Simulation summary

Within HISS, a Tl2HgSe2(010) slab (#55) (d_slab = 17.1 Å) is found to have a valence band maximum below the vacuum level of 5.70 eV.